CCSD(T) with measured sublimation enthalpies and rev-vdW-DF2's formation energy of the solid run on reaction ScCp2Cl(g) + 5/2 Si2Cl6(g) → ScSi(s) + 4 SiCl4(g) + 5 C2H2(g) finished: enthalpy of reaction at 298 K = 10.71 eV
HISS run on Ga_As near the Al2O3/In0.5Ga0.5As(110) interface, 0.7 Å into the In0.5Ga0.5As from interface 1, the upper (110) face of In0.5Ga0.5As against Al2O3, at a site bonded to 1 Al + 2 Ga + 1 In, Fermi level at the VBM of In0.5Ga0.5As, against α-Ga and grey As (remark: one site in one model; a hybrid's energy for a metal is a doubtful reference; not checked against measurements) finished: defect formation energy E_f for q = +2 = -0.05 eV, defect formation energy E_f for q = 0 = 0.13 eV
PBE0-D3(BJ) on r2SCAN+rVV10 geometries run on ordinary-density a-SiO2 constructed with a bond-switching algorithm, one Xe atom, at one cell's bottleneck, in a ring of 8 Si and 8 O atoms, centred 2.06 Å from the nearest atom of the undisturbed glass, closest contact Xe to O 2.81 Å (remark: not checked against measurements; the glass is a bond-switching model) finished: E_a for permeation (highest transition state on the easiest route through the glass vs. the free gas) = 2.44 eV, migration energy E_m (deepest site to the peak of the lowest-barrier path across the glass) = 2.71 eV
B3LYP-D4/C-PCM run on first transition state in the aqueous oxidation of the Ga-P bond of Ga(OH)2(H2O)-PH2 (a cluster model of GaP) by H2O2 with H3O⁺, 3 further explicit waters, etchant at 1 mol/L, its parts already together, multistep oxidation; at this point: 3 H transfers finished: distance between the central Ga and the leaving P = 2.343 Å, magnitude of the imaginary vibrational frequency = 1127 cm⁻¹
r²SCAN run on Si3Ge (P-4m2) with Te on 1.04% of the Si sites (3.8×10²⁰ cm⁻³), ordered alloy, periodic array of neutral dopants, site beside 2 Si and 2 Ge, at the undoped r2SCAN lattice, site symmetry mm2, no spin-orbit coupling (remark: not checked against measurements; another form is close in energy, and other methods may prefer it) finished: energy of the conduction valley at 0.33 along Γ→Z above the CBM, undoped host = 0.189 eV, doping-induced change in the energy of the electron valley at 0.33 along the Γ→Z line above the conduction band edge = -0.048 eV
LAK on r2SCAN geometries run on amorphous oxide with a metal composition of In:Ga:Zn = 3:2:1, In atom (with a share of the trapped electrons; neighbours O at 2.16, 2.22, 2.22 and 2.29 Å; nearest metal Zn at 3.01 Å; 1.89 Å from the defect) at an O vacancy (charge 0; the missing O was bonded to 3 In and 1 Zn; nearest metals In at 1.9 Å, Zn at 1.9 Å, In at 2.1 Å, In at 3.2 Å and Zn at 3.5 Å) (remark: such values missed their lab check, which had only other elements; a learned potential made the glass; it may ionize in a larger cell) finished: ¹¹⁵In C_Q = 95 MHz, electric field gradient asymmetry parameter = 0.15
PBE0-D3(BJ) on r2SCAN+rVV10 geometries run on amorphous As2Se3, reaction As-Se + HF → As-F + H-Se of one molecule with one As-Se bond, at the bond with the lowest transition state found (remark: barely checked against measurements; a learned potential made the glass; probably about 0.2 eV too low, to judge by coupled cluster on molecules) finished: reaction barrier measured from the molecule's most stable state beside the bond = 0.92 eV
r2SCAN+rVV10 run on clean AlN(000-1)-2×2 with Al adatoms, reaction GaCl3(g) → GaCl2* + Cl* (dissociative adsorption; GaCl2 goes to the N rest atom and Cl to the Al adatom) at an adatom and the nearest rest atom (bare Al and bare N), 1.00 nm² cell (remark: other bonds change too) finished: ZPE(product) − ZPE(separated reactants) = 0.00 eV
r²SCAN run on non-crystalline In-Zn oxide of metal composition In:Zn = 1:2, O atom (bonded to 1 In and 3 Zn; 2.65 Å from the defect) at interstitial H (charge -1; as H on metal; nearest metals Zn at 1.7 Å, Zn at 1.7 Å, Zn at 2.6 Å, Zn at 2.7 Å and Zn at 2.9 Å) (remark: not checked against measurements; a learned potential made the glass; usually not the lowest form at this charge; includes a lasting rearrangement of the glass; without the cell's charged background, about 0.2 eV higher per unit of positive charge; with the core hole its sign may differ) finished: O 1s XPS binding energy shift (initial-state approximation) referenced to the mean of all O sites in the defect-free film = -0.08 eV, O 1s binding energy shift in the initial-state approximation, relative to the same atom without the defect = -0.04 eV
r²SCAN run on TiTaN2 (I41/amd), Fe_Ti, alloy with an ordered atomic arrangement finished: q_Bader(Fe) = 0.97 e, local magnetic moment on Fe = 2.88 Bohr magnetons, V_rel = 1.3 Å3, nearest Fe–N separation = 2.07 Å
r2SCAN ΔSCF on HSE06 geometries run on Si4O5N2 on Si(001), Si atom (bonded to 1 H at 1.50 Å and 3 Si at 2.32 to 2.36 Å; 4.6 Å from the defect's centre; 0.9 Å into the Si from the interface) at interstitial H (charge +1; 1.3 Å into the Si from the interface) in a stack (remark: atoms' shifts narrowly missed their lab check; one small model of the interface; the frozen core made Si's shifts 12% too large in test molecules) finished: ΔBE(Si 2p) vs. the interior mean of defect-free Si = 0.24 eV
HSE06 on r2SCAN geometries run on amorphous In-Zn oxide (In:Zn = 1:3), Zn atom (neighbours O at 1.95, 1.98 and 2.05 Å; H at 1.70 Å; nearest metal In at 3.03 Å; 1.7 Å from the defect) at an O vacancy holding one H (charge -1; as H on metal; the missing O was bonded to 1 In and 3 Zn; nearest metals Zn at 1.5 Å, Zn at 1.9 Å, In at 2.2 Å, Zn at 2.7 Å and Zn at 2.9 Å) (remark: such values missed their lab check; a learned potential made the glass; it may ionize in a larger cell; metals trap two of the electrons, and in HSE06 such forms are almost never as stable as charge +1) finished: ⁶⁷Zn quadrupole coupling C_Q (eQV_zz/h) = 27.6 MHz, electric field gradient asymmetry parameter = 0.18